Q: What does r2SCAN on HSE06 geometries give for N_O–v_Y in cubic yttrium oxide (charge state 0, S = 1, Y site with 6 O neighbors at 2.28 Å on average, approximate C1 symmetry) (remark: such values missed their lab check; not corrected for spin contamination)?
A: The spin-spin dipolar zero-field splitting parameter D is 38508 MHz and the absolute value of the rhombic ZFS parameter E (spin-spin part) is 213 MHz.

Task: estimate the hybrid DFT (HSE06) result for Mg on C's site next to a vacancy of C in C in Fd-3m (charge -2, spin 1, about D3d symmetry) (remark: such values missed their lab check; not corrected for spin contamination).
Answer: spin-spin dipolar zero-field splitting parameter D 970 MHz and absolute value of the rhombic ZFS parameter E (spin-spin part) 0.00 MHz